{"compound": "Al2In2NP3", "space_group": "Cm", "method": "vdW-DF-cx", "remark": "doubtful: it includes the strain energy of another functional's geometry", "energy of mixing from In4NP3 and Al4NP3 in the Cm structure [meV/atom]": 45.77}